Crystal, Space group, Theory, Formation energy [eV per atom]
Hf2Co3Ge, P63/mmc, r2SCAN, -0.41